DFT results

* a-GaZnO (Ga:Zn = 2:1), O atom (bonded to 1 Ga and 2 Zn; 3.79 Å from the defect) at an O vacancy holding two H (charge 0; as two H on metals; the missing O was bonded to 3 Ga; nearest metals Ga at 1.8 Å, Ga at 2.1 Å, Ga at 2.2 Å, Zn at 3.4 Å and Ga at 3.5 Å): DFT (r2SCAN) (remark: not checked against measurements; a learned potential made the glass; with the core hole its sign may differ) O 1s binding energy shift without final-state effects, relative to the O average in the defect-free film -0.37 eV, initial-state O 1s core-level binding energy shift relative to the same atom in the defect-free structure 0.06 eV
* a-GaZnO (Ga:Zn = 1:2), O atom (bonded to 1 Ga and 3 Zn; 3.37 Å from the defect) at an O vacancy (charge +2; the missing O was bonded to 4 Zn; nearest metals Zn at 2.2 Å, Zn at 2.6 Å, Zn at 2.8 Å, Ga at 3.1 Å and Zn at 3.3 Å): DFT (r2SCAN) (remark: not checked against measurements; a learned potential made the glass; includes a lasting rearrangement of the glass; without the cell's charged background, about 0.2 eV higher per unit of positive charge; with the core hole its sign may differ) O 1s binding energy shift without final-state effects, relative to the O average in the defect-free film -0.02 eV, initial-state O 1s core-level binding energy shift relative to the same atom in the defect-free structure 0.12 eV